DFT results

With SevenNet-0 (machine-learned potential), we obtain for Ni1 Pt2 Zr5 (space group No. 115) (remark: doubtful: the cell and its end members may not have kept one structure) a ΔE_mix vs. P-4m2 Zr5Pt3 and P-4m2 Zr5Ni3 of -23.14 meV atom⁻¹.
With SevenNet-0 (machine-learned potential), we obtain for Zr5Ni2Pt (space group P-4m2) (remark: doubtful: the cell and its end members may not have kept one structure) a ΔE_mix vs. P-4m2 Zr5Pt3 and P-4m2 Zr5Ni3 of -27.13 meV atom⁻¹.